Computed values

DFT (PBEsol) gives CoAl (space group P2<sub>1</sub>3) a volume of 12 Å³/atom.